DFT results

DFT-r2SCAN predicts that a (211) slab of cubic Fe7Si in Pm-3, No. 200 has a work function of 4.1 eV.
DFT-r2SCAN predicts that cubic ordered Cs0.875Li0.125Si in Pa-3, No. 205 has a volume of 38 Å³/atom.
HSE06 without dispersion (on r²SCAN+rVV10's structures) gives trigonal Sc2Zr4O8Se2S in P-3m1, No. 164 (scheme: MBD-FI, parts: layers) an exfoliation energy in HSE06 without a dispersion term of -1.7 meV/Å².
DFT-r2SCAN gives Mn2NiCu2 in P42/m a density of 8.00 g/cm³, an energy above competing phases of 80 meV/atom, a cohesive energy of 3.85 eV/atom and a states at Fermi level of 0.46 per eV per atom.
DFT-r2SCAN gives NbMn6Os3 in R32 a largest atomic moment of 3.89 μB, a magnetisation of 0.03 T, a size of the spin polarisation at Fermi level of 15 % and a lead of parallel spins over the best other order of -185.3 meV per magnetic atom.
DFT-r2SCAN gives rhombohedral Mg2Ta2O5 in R-3, No. 148 (without spin polarization) a density of 8.11 g/cm³, a cohesive energy of 6.50 eV/atom and a states at Fermi level of 0.026 per eV per atom.
DFT-r2SCAN gives rhombohedral chromium germanium carbide in R-3m, No. 166 a volume of 12 Å³/atom.
PBEsol+DMFT at 600 K with a fixed double counting, paramagnetic gives Co2TiIn in Fm-3m (double counting: fixed, bands: pbesol, kelvin: 600) a paramagnet's gap by DMFT of 0.0 eV, a mass enhancement by DMFT of 1.99, an electronic heat capacity coefficient γ by DMFT, per formula unit of 29.9 mJ/(mol K²), a paramagnet's largest lasting local moment along one axis by DMFT of 0.49 μB and a largest instantaneous local moment along one axis by DMFT of 1.60 μB.
r²SCAN+rVV10 predicts that ZnGaSnSb3 in Cm has a density of 5.68 g/cm³, an energy above competing phases of 7 meV/atom and a cohesive energy of 2.88 eV/atom.
DFT-r2SCAN gives BaTi18N18 in P4/mmm a net magnetic moment of 0.0 μB/atom.
r²SCAN+rVV10 predicts that cubic Nb4SiS8 in F-43m, No. 216 has a density of 4.45 g/cm³, an energy above competing phases of 87 meV/atom, a cohesive energy of 5.48 eV/atom and a states at Fermi level of 0.37 per eV per atom.
DFT-r2SCAN predicts that InThMo2N5 in P21/m has a volume of 15 Å³/atom.
DFT-HSE06 predicts that tetragonal SrSnSe2 in P4/mmm, No. 123 has a computed band gap of 0.3 eV.
r²SCAN+rVV10 predicts that hexagonal Er(OH)Se in P63mc, No. 186 has a volume of 15 Å³/atom.
r²SCAN+rVV10 predicts that a (01-12) slab of rhombohedral Rb2HgP in R-3m, No. 166 (remark: perhaps lowered by a distortion) has a surface energy of 0.4 J/m2.
DFT-r2SCAN predicts that a (0001) slab of rhombohedral BeB12N2 in R-3m, No. 166 (remark: may be polar) has a surface energy of 3.1 J/m2.